When RhAuS$_2$ in C2/m is calculated with DFT (r2SCAN), the magnetic moment per atom is 0.00 μ_B/atom.
When GaCuPt$_4$Ge in P4/mmm is calculated with DFT (r2SCAN), the magnetic moment per atom is 0.00 μ_B/atom.
When BaZn2S3 in Pmn21 is calculated with DFT (r2SCAN), the magnetic moment per atom is 0.00 μ_B/atom.
We ran hybrid DFT (HSE06) on SnCdSrO$_4$ in P2/m and found that its magnetic moment per atom is 0.00 μ_B/atom.